Calculated properties

DFT-PBEsol gives Na4InI5 (Immm) an E_form of -1.24 eV per atom.
MS1 predicts that Ni2CuAl3 (P2/m) has an atomic volume of 12.1 Å3/atom.